Computed values

Calculations on the trigonal GST427 (0001) surface with r2SCAN+D4 yield an IP of 4.65 eV.
Calculations on YNi2Ge3 [I4/mmm] with DFT (r2SCAN) yield a G of 61 GPa and a Young's modulus of elasticity of 158 GPa.
With hybrid DFT (HSE06), we obtain for La$_8$V$_7$TcO$_{32}$ [P1, no. 1] (remark: the magnetic order is undecided) a net magnetization of 0.04 Bohr magnetons per atom.
Calculations on the MnCoP$_2$ (111) surface [Pmc2$_1$, no. 26] with DFT (r2SCAN) yield a γ$_{surf}$ of 1.48 J m-2.
With DFT (r2SCAN), we obtain for MnCo$_7$Pd$_{24}$ [Pm-3m, no. 221] a mass density of 10.96 g/cm³, an energy relative to the most stable decomposition products of 31 meV per atom, an energy of cohesion of 4.25 eV per atom and an electronic DOS g(E$_F$) of 1.14 per eV per atom.
Calculations on O in an interstitial position in Ni$_{13}$Pd$_2$ [P-1, no. 2] with DFT (r2SCAN) yield an E$_{bind}$ (single O interstitial) of 0.88 eV, a relaxation volume Ω$_{rel}$ of an interstitial oxygen atom of 11.8 Å^3 and a ΔM$_{tot}$ of the cell on adding one O atom of 0.43 Bohr magnetons.
Calculations on GeSeS [P2$_1$/c, no. 14] with DFT (r2SCAN) yield a net magnetization of 0.00 Bohr magnetons per atom.
Calculations on the Ba$_7$Bi$_3$O$_2$ (001) surface [I4/mmm, no. 139] with RPBE yield a hydrogen adsorption energy calculated with the RPBE functional of -0.91 eV.
Calculations on pyrochlore Lu$_2$Mn$_2$O$_7$ with hybrid DFT (HSE06) yield a calculated min. direct gap of 2.86 eV, a mass density of 8.09 g/cm³ and an energy relative to the most stable decomposition products of -26 meV per atom.
With hybrid DFT (HSE06), we obtain for Ga$_3$Mo(NO$_2$)$_4$(NO$_3$)$_{16}$ [P1, no. 1] a calculated band gap of 1.81 eV.
With DFT (r2SCAN), we obtain for the Mg$_6$AuIn$_3$ (113) surface [P2$_1$/m, no. 11] a γ$_{surf}$ of 0.57 J m-2.
Calculations on Sn on Si's site in 2H-SiC [P63mc] with the study of a defect (r2SCAN, against HSE06's band edges) yield a defect formation enthalpy at mid-gap E$_F$ under the growth conditions most favourable to the defect of 2.48 eV.
With DFT (r2SCAN), we obtain for MgZn4O5 [P3m1] a mass density of 5.14 g/cm³, an energy relative to the most stable decomposition products of 22 meV per atom and an energy of cohesion of 4.06 eV per atom.
With DFT (r2SCAN), we obtain for Ca$_3$Al$_2$Ge$_3$O$_{12}$ garnet a cell volume per atom of 11.1 Å3/atom.
With DFT (r2SCAN), we obtain for yttrium oxytelluride [I4/mmm, no. 139] a mass density of 5.84 g/cm³, an energy relative to the most stable decomposition products of -108 meV per atom and an energy of cohesion of 6.49 eV per atom.
With DFT (r2SCAN), we obtain for Ca$_2$Zn$_3$Ga [Cm, no. 8] a cell volume per atom of 20.7 Å3/atom.